Computed values

the aqueous cleavage of the Si-N bond of Si(NH2)2(OH)-NHSiH3 (a cluster model of silicon nitride) by OH⁻, no further explicit waters, etchant at 1 mol/L, associative path; ωB97M-V/C-PCM//B3LYP-D4 (remark: this method missed its lab check; the change with temperature is unreliable; with so few waters the separated reactants lie too high, so the etchant seems too reactive; ωB97M-V's Si-N barriers are far below those from measured etch rates); log10 of the pseudo-first-order Eyring rate constant per bond in s⁻¹ at 80 °C and 1 mol/L etchant 3.7
amorphous In-Ga-Zn oxide (In:Ga:Zn = 4:2:3), O atom (bonded to 1 In and 2 Ga; 3.49 Å from the defect) at an O vacancy holding two H (charge +2; as one H on metal and a hydroxyl; the missing O was bonded to 2 In and 2 Ga; nearest metals Ga at 1.8 Å, Ga at 2.2 Å, In at 2.4 Å, In at 2.5 Å and Zn at 3.5 Å); HSE06 on r²SCAN geometries (remark: such values missed their lab check; a learned potential made the glass); ¹⁷O quadrupole coupling C_Q (eQV_zz/h) 5.90 MHz
gas-phase reaction Ru(C6H6)(chd) → Ru(chd) + C6H6, chd: 1,3-cyclohexadiene; ωB97M(2)//PBE0-D3(BJ) (remark: not checked against measurements; far from the other functionals); bond dissociation energy at 298 K (as an enthalpy) 354.4 kJ/mol
clean (110)-oriented NiAl surface, surface Al atom (bonded to 6 Ni and 3 Al, and to F of the adsorbate; 0.1 Å above the adsorbate-free surface's top heavy atom) beside reacted CF2 (split into CF (on Al and Ni) and F (on Al)), coverage 1.08 per nm²; RPBE ΔSCF on r²SCAN+rVV10 geometries (remark: its lab check passed, but had no case like this; other products may be lower); ΔEB(Al 2p3/2) relative to the substrate line 0.46 eV
short-circuited Rh(111)/ZrO₂(111)/Rh(111) capacitor with the film in the ferroelectric Pca2_1 phase, 6 cation planes thick, fcc Rh strained to fit the film, abrupt single-domain model, polarization counted from cubic fluorite; r²SCAN+rVV10 (remark: not checked against measurements); electric field in the film perpendicular to the interfaces (positive in the polarisation direction) 0.8 MV/cm
monoclinic hafnium dioxide, Ba incorporated on the Hf sublattice paired with N incorporated on the O sublattice (Ba_Hf–N_O), charge +3, at a 3-fold site of O, C1 symmetry, local vibrational mode: the highest of 2, mainly a stretch of O-N; r²SCAN; KE(defect N)/KE(mode) 0.61; fraction of the mode's kinetic energy on one O atom 1.25 Å from the defect N atom 0.36; fraction of the mode's kinetic energy on one O atom 1.28 Å from the defect N atom 0.03
H/Ge(001)-(2×1), H-covered everywhere but the reaction site, reaction CH3* + H* → CH4(g) (recombinative desorption) at the two atoms of one dimer (Ge-CH3 and Ge-H), 2.56 nm² cell; r²SCAN+rVV10 (remark: this method missed its lab check on barriers); activation energy Ea 2.40 eV; reverse reaction barrier relative to the adsorbed product state 1.51 eV
vacancy-compensated Y-doped Pca2₁ ZrO₂ (Y on 6.25% of cation sites, vacancies on 1.56% of O sites) with the dopants filling adjacent cation planes normal to b in turn, stress-free, Zr30Y2O63 cell, lowest unconstrained path found for polarization reversal in 32 formula units; r²SCAN+rVV10; transition-state cell volume normalised by the number of cation sites 34.18 Å^3; calculated bandgap energy (at the transition state) 4.1 eV